compound  space group  system  functional  remark  result  measured
Ge6 Hf5 Mo5  No. 150  -  vdW-DF  -  electronic density of states near the Fermi level (within about 0.4 eV) 0.678 states/eV per atom  -
C5 Ta1 Ti5  No. 2  neutral point defect O_i, 33 atoms per supercell, pure elements as reference  hybrid DFT (HSE06)  doubtful: it includes the strain energy of another functional's geometry  formation energy -5.39 eV  -
Au1 Bi1 Cs2  No. 63  neutral point defect v_Cs, 32 atoms per supercell, pure elements as reference  BEEF-vdW  doubtful: it includes the strain energy of another functional's geometry  formation energy 1.11 eV  -
(001)-oriented Mo1 N3 Y1 surface  No. 15  8.6 Å slab  DFT-PBEsol  -  computed minimum direct energy gap 1.397 eV  -
Zr3W3Al2C4  P3m1  -  DFT-PBEsol  -  electronic density of states near the Fermi level (within about 0.4 eV) 0.420 states/eV per atom  -
Be2 Cd1 S4 Te4 Zn5  No. 8  -  DFT-PBEsol  -  enthalpy of formation -0.55 eV per atom  -
Fe2 Mn1 Ni2 Pt1  No. 99  -  DFT-PBEsol  not the ground state  lattice constant a 2.622 Å; unit-cell parameter c 10.47 Å; calculated density 11.05 g/cc; mean nearest-neighbor separation 2.507 Å; minimum distance between any two atoms 2.474 Å  -
(110)-oriented Au1 Ge1 P2 surface  No. 122  9.8 Å slab  PET-OMat-S (machine-learned potential)  -  surface formation energy 0.55 J m⁻²  -
Nb1 S6 Te2 W3  No. 8  neutral point defect v_S (site 4 of 6), supercell size: 24 atoms  DFT (LDA)  -  electronic density of states near the Fermi level (within about 0.4 eV) 0.384 states/eV per atom  -
Ga1 Sb2 Zr6  No. 189  -  DFT (r2SCAN)  -  computed bandgap 0.00 eV  -
ordered Ba0.8Ca0.2Te  -  (11-20)-oriented film, t_film ≈ 10 Å, surface ∥ parent {110}_cubic, outermost Ba → Pb  DFT (LDA)  -  IP 5.17 eV  -
Mg4In3Ga  P4/mmm  (110) surface, 11.3 Å film  hybrid DFT (HSE06)  doubtful: it includes the strain energy of another functional's geometry  surface formation energy 0.65 J m⁻²  -
Mn1 Se8 Ti4  No. 166  -  DFT (r2SCAN)  doubtful  electronic density of states near the Fermi level (within about 0.4 eV) 0.466 states/eV per atom; spin polarization near the Fermi level -45.42 %  -
Ga5 N1 P4  No. 44  -  PET-MAD-S 1.6 (machine-learned potential)  -  B_0 91 GPa  -
Br1 I1 S2 Zr1  No. 2  2D slab, layer count 1  rev-vdW-DF2  -  IP 6.29 eV  -
Cu1 Ge1 N1 O1  No. 26  -  rev-vdW-DF2  doubtful  directional harmonic mean hole mass ⟨1/m_h*⟩⁻¹ 1.055 m_0  -
LaPtGe3  P2/m  -  rev-vdW-DF2  doubtful: it includes the strain energy of another functional's geometry  enthalpy of formation -0.67 eV per atom  -
alpha-CuI2O6  -  point defect N_O (site 3 of 6), site fraction 1/24  hybrid DFT (HSE06)  doubtful: it includes the strain energy of another functional's geometry  substitutional energy 4.38 eV  -
Cd6S2SeTe3  P3m1  neutral Te-on-Cd antisite (site 2 of 6), 36-atom cell, from the pure elements  hybrid DFT (HSE06)  -  formation energy 3.03 eV  -
In3 S2 Se2  No. 74  -  DFT-PBEsol  -  atomic volume 25.3 A^3/atom  -
Ga5 In3 P7 Sb1  No. 6  point defect Al_In (site 2 of 3), site fraction 1/6  DFT (r2SCAN)  -  lattice constant a 6.961 Å; cell length b 4.005 Å; unit-cell parameter c 13.35 Å; average nearest-neighbor distance at the 4-coordinate dopant site 2.427 Å; ΔV_atom/V_atom -1.581 %  -
Nb1 Pb1 Sn2 Ti2 Zr3  No. 38  -  hybrid DFT (HSE06)  -  electronic density of states near the Fermi level (within about 0.4 eV) 0.405 states/eV per atom; energy of mixing ΔE_mix (reference states: Zr3Ti3Sn2Pb and Zr3Nb3Sn2Pb, both in space group P-62m) -25.14 meV atom⁻¹  -
Zr2TaSe6  C2/m  sheet, 1 layer  r²SCAN+D3(BJ)  -  cleavage energy E_cl 0.36 J m⁻²  -
Ag2 Ge1 Hg1 Se2 Te2  No. 42  -  DFT-PBEsol  -  atomic volume 28.5 A^3/atom  -
Cl6 K1 Li1 Pd1  No. 149  -  DFT (r2SCAN)  -  atomic volume 26.8 A^3/atom  -
Sb2Te3  C2/m  -  hybrid DFT (HSE06)  -  computed bandgap 0.37 eV  Sb2Te3 (tetradymite, R-3m): band gap = 0.3 eV (298 K)
Ca1 Pb1  No. 123  -  DFT-PBEsol  -  electronic density of states near the Fermi level (within about 0.2 eV) 0.379 states/eV per atom  -
MgWRh2  P4/mmm  (110) surface, 10.1 Å film  DFT (r2SCAN)  -  work function 4.45 eV  -
HfTi2SnS8  P3m1  neutral O interstitial, 36-atom cell  DFT (LDA)  doubtful: the cells may differ in a second way, such as a distortion that only some of them made, so their differences needn't come from the stated change  computed max. energy gap near E_F 0.547 eV; computed energy gap between occupied and unoccupied states 0.547 eV  -
BeCd4SSe4  R3m  neutral H interstitial, 40-atom cell, from the pure elements  TM  doubtful: it includes the strain energy of another functional's geometry  formation energy 1.89 eV  -
(11-20)-oriented Ag1 W6 surface  No. 148  11.9 Å slab  DFT (r2SCAN)  -  surface formation energy 4.11 J m⁻²  -
Ta4AlC3  P63/mmc  Na substituting for Ta (3-fold site), 12.5% Na  MGGAC  -  electronic density of states near the Fermi level (within about 0.4 eV) 0.279 states/eV per atom  -